Computed values

At the r²SCAN level, Al₂₄SrTi₇ (P4/mmm, tetragonal) shows a magnetic moment of 0.00 μB per atom.